Computed values

SiMe3(OEt) adsorbed on Si(100)-(2×1), with one H on each dimer atom, coverage 0.85 per nm², intact by r2SCAN+rVV10 -> smallest interatomic distance between non-bonded adsorbate O and surface H atoms 2.64 Å
butanal adsorbed on β-Si3N4(0001) with 6.0 NH2 and 6.0 NH per nm², coverage 0.67 per nm², intact by r2SCAN+rVV10 (remark: at best metastable, as a reacted form is lower in r2SCAN+rVV10) -> smallest interatomic distance between non-bonded adsorbate O and surface H atoms 2.34 Å
Cr(CO)6 adsorbed on α-cristobalite SiO2(101) with 2.4 OSiMe3 and 2.4 OH per nm², coverage 0.61 per nm², intact by r2SCAN+rVV10 (remark: one of several forms of this termination) -> smallest interatomic distance between non-bonded adsorbate O and surface H atoms 2.69 Å, largest Cr-C bond length change upon adsorption 0.010 Å
RuCpEt(CO)2 adsorbed on TiN(111), with a full layer of NH in the places of the next N, coverage 1.08 per nm², intact by r2SCAN+rVV10 (remark: an idealized termination) -> smallest interatomic distance between non-bonded adsorbate O and surface H atoms 2.35 Å
O$_{2}$/OH:4H-SiC(0001), with each top-layer Si bonded to a single OH, coverage 1.02 per nm², intact by r2SCAN+rVV10 (remark: an idealized termination) -> smallest interatomic distance between non-bonded adsorbate O and surface H atoms 2.50 Å, largest O-O bond length change, adsorbed minus free molecule 0.000 Å
O$_{2}$ on GaN(0001) with 75% of top Ga sites capped by NH$_{2}$ and 25% by NH$_{3}$, coverage 0.95 per nm², intact by r2SCAN+rVV10 (remark: the slab has an unscreened polarization field) -> smallest interatomic distance between non-bonded adsorbate O and surface H atoms 2.64 Å, largest O-O bond length change, adsorbed minus free molecule 0.001 Å
O2 adsorbed on hydroxylated rutile SnO2(110), with 4.7 terminal OH and 4.7 bridging OH per nm², coverage 0.78 per nm², intact by r2SCAN+rVV10 -> smallest interatomic distance between non-bonded adsorbate O and surface H atoms 2.52 Å, largest O-O bond length change, adsorbed minus free molecule 0.000 Å